Calculated properties

transition-state theory on r2SCAN+rVV10 run on amorphous GeS2, reaction S-S + NH3 → S-NH2 + H-S of one molecule with one S-S bond, at one 2.06 Å bond picked as typical, with the attacked S bonded to 2 S, and the leaving S to 1 S and 1 Ge at an angle of 96° to the bond (remark: not checked against measurements; a learned potential made the glass; no tunnelling or back reaction) finished: lg A at 25 °C (prefactor A in s⁻¹, incl. ZPVE contribution) = 13.7, intrinsic rate constant at 400 °C with the molecule in place at the bond (log10 of the value in s⁻¹) = -0.7, log₁₀ k_eff (effective rate per bond in s⁻¹, equilibrium with 1 bar gas, 400 °C) = -4.5, lg A at 400 °C (prefactor A in s⁻¹, incl. ZPVE contribution) = 12.4, intrinsic rate constant at 900 °C with the molecule in place at the bond (log10 of the value in s⁻¹) = 4.4, log₁₀ k_eff (effective rate per bond in s⁻¹, equilibrium with 1 bar gas, 900 °C) = -0.3
r2SCAN run on a-In–Ga–Zn–O with cation ratio In:Ga:Zn = 2:1:1, In atom (with a share of the trapped electrons; neighbours O at 2.17, 2.18, 2.20, 2.37 and 2.37 Å; nearest metal In at 2.86 Å; 2.74 Å from the defect) at interstitial H (charge -1; as a hydroxyl; nearest metals Zn at 2.6 Å, Ga at 2.7 Å, In at 2.7 Å, In at 2.7 Å and Zn at 3.1 Å) (remark: a learned potential made the glass; it may ionize in a larger cell; metals trap two of the electrons, and in HSE06 such forms are almost never as stable as charge +1) finished: number of s electrons gained within the atom's sphere on introducing the defect = 0.10
HSE06 run on wurtzite AlN, Li_Al–C_N center, charge 0, spin 1/2, about Cs symmetry, nucleus: N with 4 Al at 1.88 to 1.92 Å, 3.3 Å from the atom with the most spin, mean of 2 alike (remark: this charge is never the stable one) finished: isotropic hyperfine parameter A_iso of ¹⁴N = 4.26 MHz, ¹⁴N anisotropic hyperfine constant b (A∥ = a + 2b) = 1.84 MHz, spin-up minus spin-down electron count in the atom's Voronoi cell = 0.032 electrons, s-projected spin magnetization within the atom's PAW sphere = 0.002 electrons, p-orbital spin population in the atom's PAW sphere = 0.023 electrons
RPBE-D3//r2SCAN+rVV10 run on BCl3 adsorbed on fluorinated wurtzite ZnO(0001), with 5.6 bridging F per nm², coverage 0.92 per nm², intact (remark: not checked against measurements; the slab has an unscreened polarization field; a bond of the surface opens) finished: ΔE_ads (negative means binding) = -1.83 eV
ωB97M-V//r2SCAN+rVV10 run on LaCl3(10-10), ligand transfer Cl* + HI → I* + HCl, which hands I to a top La atom (originally bonded to 8 Cl), 1.96 nm² cell (remark: r2SCAN+rVV10 missed its lab check on barriers; a lower path may exist; the saddle covers only part of the step; the saddle may be that of another motion) finished: Ea from the adsorbed state = 1.08 eV, energy of the transition state relative to the isolated reactants = 0.59 eV, reverse activation barrier relative to the adsorbed products = 0.84 eV, overall energy barrier, desorption included (largest energy rise from any state to any later state) = 1.08 eV
PBEsol on HSE06 geometries run on quartz (SiO2) (P3221), Ga_Si–Ga_Si center, charge -1, spin 1/2, about C1 symmetry, nucleus: Ga with 4 O at 1.78 to 1.90 Å, part of the defect, 1.9 Å from the atom with the most spin (remark: the isotropic part lacks core polarization) finished: isotropic hyperfine parameter a(⁶⁹Ga) = -83.6 MHz, anisotropic part (A∥ − a_iso)/2 of the ⁶⁹Ga hyperfine interaction = 1.91 MHz
optB86b-vdW on r2SCAN geometries run on NbN (P-6m2), Pt diffusion via vacancies, on Nb's site, paired with a vacancy of Nb (remark: the same calculation in r2SCAN missed its lab check) finished: diffusion activation energy at constant vacancy concentration = 2.20 eV
HSE06 ΔSCF on r2SCAN+rVV10 geometries run on Ge(100)-(2×1):Cl with Cl–Ge–Ge–Cl dimers, O atom (in O4Ru; bonded to Ru) of reacted RuO4 (inserted into a surface bond), coverage 0.78 per nm² (remark: its lab check passed, but had no case like this; other products may be lower; less sure, as electrons probably drifted into a level that the hole pulls down) finished: O 1s core-level binding energy (CLBE, from the surface's pre-adsorption vacuum level, aligned to one measured peak) = 536.51 eV